{"formula": "cadmium orthogermanate", "sg": "Pna21", "xc": "DFT (r2SCAN)", "magnetization M [μB per atom]": 0.0}
{"formula": "B2BrCo2Pr2", "sg": "I4/mmm", "xc": "DFT (r2SCAN)", "remark": "4f moments left out", "magnetization M [μB per atom]": 0.0}